Calculated properties

Compound  Symmetry  Theory  Mean bond length between the Sr site and its 7 nearest neighbours [Å]
SrAsPN4  Cc, No. 9  r²SCAN  2.732